Calculated properties

Ni8Al2Sn [C2/m] | r2SCAN meta-GGA | average volume per atom 11.7 A^3/atom
Cs2GdYO4 [P-3m1] | r2SCAN meta-GGA | average volume per atom 18.8 A^3/atom
Rb4Y3PaSe8 [R-3m] | r2SCAN+rVV10 | average volume per atom 30.4 A^3/atom
Sc5PSe5 [C2/m] | r2SCAN meta-GGA | average volume per atom 21.6 A^3/atom